formula; symmetry; case; measured; method; remark; result
monoclinic Mo5Ti3; No. 12; -; -; r2SCAN+D3(BJ)-ATM; -; cell volume per atom 15.6 Å3/atom
trigonal Au3Bi5Sb; No. 157; neutral point defect V(Bi) (12-fold site), 27-atom cell; -; DFT-r2SCAN; -; density of electronic states g(E) within roughly 0.4 eV on either side of the Fermi level 0.463 states/eV per atom
tetragonal ordered LaZn2In0.5Ga1.5; No. 115; neutral point defect Zn(i), 30-atom cell; -; DFT-HSE06; -; density of electronic states g(E) within roughly 0.4 eV on either side of the Fermi level 0.213 states/eV per atom
rhombohedral InMnMoO6Sc; No. 146; -; -; OFR2; doubtful: it includes the strain energy of another functional's geometry; energy relative to the composition-weighted average of Sc2MnMoO6 and In2MnMoO6 in their R3 forms -10.17 meV atom⁻¹
Mn2NbS6; -; point defect As(S) (next to 1 Mn and 2 Nb) in a sheet, 1 in 18; -; MS-B86bl; doubtful; total magnetization of the cell 16.49 Bohr magnetons
orthorhombic AlCo8Ti3; No. 47; -; -; DFT-r2SCAN; doubtful: it relaxed to a cell whose proportions differ from the given one's by over 8%; cell volume per atom 11.8 Å3/atom
CsPbTlBr6; P312; (11-20) surface, 7.5 Å film; -; r2SCAN+rVV10; doubtful: it includes the strain energy of another functional's geometry; γ_surf 0.11 J m-2
Ti4AuC2As; P-6m2; neutral C vacancy, 32-atom cell, from the pure elements; -; PET-OMat-S (machine-learned potential); -; formation energy E_f 2.73 eV
Mg2NiPdO6; R3; -; -; DFT-r2SCAN; -; θD from elastic constants 644.1 K
In4Al4As5Sb3; Cm; P substituting for As (site 3 of 5), 1 in 10; -; DFT-r2SCAN; -; "unit-cell edge length a 28.08 Å; b-axis lattice constant 4.273 Å; lattice parameter c 7.419 Å; average distance from the impurity site to the 4 nearest atoms 2.559 Å; ΔV_atom/V_atom -0.636 %"
monoclinic Ir2Si2TaZr; No. 11; -; -; HSEsol; -; density of electronic states g(E) within roughly 0.4 eV on either side of the Fermi level 0.353 states/eV per atom
rhombohedral Co2IrPt(11-20) slab; No. 166; 7.9 Å film; -; DFT-r2SCAN; -; "avg. NN distance rNN 2.511 Å; geometric slab thickness excluding atomic radii 6.721 Å; shortest interatomic contact 2.456 Å"
monoclinic CsI6Ta; No. 15; neutral point defect V(I) (site 1 of 3), 32-atom cell; -; DD-RSH-CAM; doubtful; calculated largest spacing between adjacent energy levels near the Fermi level 1.032 eV
rhombohedral CuNi3PdSc; No. 160; -; -; DFT (LDA); doubtful: it includes the strain energy of another functional's geometry; energy relative to the composition-weighted average of ScPdNi4 and ScPdCu4 in their F-43m forms 9.538 meV atom⁻¹
tetragonal Cu5Pd4Rh; No. 123; neutral point defect Cu(Pd) (site 1 of 2), 40-atom cell; -; r2SCAN+rVV10; -; "density of electronic states g(E) within roughly 0.4 eV on either side of the Fermi level 0.828 states/eV per atom; spin polarisation near the Fermi level -21.99 %; total magnetization of the cell 5.335 Bohr magnetons; largest on-site spin moment 0.959 Bohr magnetons"
cubic Ni7Si; No. 225; neutral point defect C(i), 32-atom cell, Ni-rich; -; DFT-r2SCAN; -; formation energy E_f 1.83 eV
Ni; Fm-3m; (111) surface, 6.0 Å film; Ni (Fm-3m): mean surface energy = 2.28 J/m²; DFT-PBEsol; -; γ_surf 2.29 J m-2
Fe2HfF8; I-42m; (110) surface, 7.0 Å film; -; DFT-r2SCAN; -; γ_surf 0.70 J m-2
hexagonal Al2Pt3(10-11) slab; No. 194; 8.8 Å film; -; vdW-DF2; -; density of electronic states g(E) within roughly 0.2 eV on either side of the Fermi level 0.346 states/eV per atom
orthorhombic AuCu3In(001) slab; No. 74; 12.7 Å film; -; DFT-PBEsol; -; density of electronic states g(E) within roughly 0.2 eV on either side of the Fermi level 0.286 states/eV per atom
trigonal Co9Ta2W(0001) slab; No. 164; 12.4 Å film; -; DFT-r2SCAN; -; workfunction 5.05 eV
rhombohedral ordered RbMo0.5W0.5Cl6; No. 166; -; -; DFT-PBEsol; -; net magnetic moment μ 0.12 Bohr magnetons per atom
orthorhombic Ag3Se4Zr; No. 42; -; -; DFT-r2SCAN; -; cell volume per atom 27.4 Å3/atom
monoclinic EuGa; No. 12; -; -; DFT-HSE06; -; calculated band gap 0.00 eV